r²SCAN predicts that MoRu (P21/m) (remark: doubtful) has a mean carrier speed at the Fermi energy of 4.477 10⁵ m/s. r²SCAN gives rock-salt InP (Fm-3m, No. 225) a dimensionless electron–phonon coupling λ_el-ph of 1.287 and a mean free path of electrons at 300 K of 2.477 nm. PBEsol gives tetragonal CuHg2AlSe4 (I-4, No. 82) a lowest q = 0 optical phonon frequency ν_opt (minus sign if imaginary) of 30.02 cm⁻¹. r²SCAN predicts that NbRuAl2 (P4/mmm) has a phonon-induced electrical resistivity parallel to the basal plane at 300 K of 16.86 μΩ·cm, a phonon contribution to the c-axis resistivity at 300 K of 17.24 μΩ·cm, a dimensionless electron–phonon coupling λ_el-ph of 0.468 and a mean free path of electrons at 300 K of 6.839 nm. r²SCAN predicts that hexagonal BaNiCu (P-6m2, No. 187) (same cell size and shape as BaNiZn) has a magnetic moment per atom of 0.0 μB/atom. r²SCAN gives monoclinic WAlO4 (C2/m, No. 12) ([100], [010] shear strain component = +3%) a lowest q = 0 optical phonon frequency ν_opt (minus sign if imaginary) of 157.3 cm⁻¹. GFN1-xTB (tight binding) predicts that wurtzite SiC (-1.2% strain applied along the [1-100] axis) has an energy difference ΔE with respect to the unstrained lattice of 1.812 meV/atom and a uniaxial stress (tension positive) of -4.271 GPa. LDA predicts that orthorhombic Ga2Al3P4As (Imm2, No. 44) (under biaxial strain of -2.4% in the (010) plane) has an energy difference ΔE with respect to the unstrained lattice of 13.59 meV/atom and an average in-plane stress (tensile positive) of -4.446 GPa.